First-principles data

interstitial O atom in the vicinity of the SiO₂/Si₃N₄ interface, d = 1.4 Å from interface 2 into a-Si₃N₄, bonding: 2 Si (q = +2), 2 Si (q = -2) by HSE06 (remark: one site in one model; its depth differs with its charge; this method missed its lab check) -> (0/-2) charge transition level above the a-Si₃N₄ VBM 1.48 eV, E_CBM(a-Si₃N₄) − ε(0/-2) 2.96 eV, (0/-2) charge transition level above the a-SiO₂ VBM 3.82 eV, E_CBM(a-SiO₂) − ε(0/-2) 3.66 eV